Ru3Ir2Co7 (P3m1); DFT (r2SCAN); density of electronic states g(E) within roughly 0.4 eV on either side of the Fermi level: 0.992 states/eV per atom; spin polarization around the Fermi energy: -24.15 %; maximum spin magnetic moment on a single atom: 1.995 μB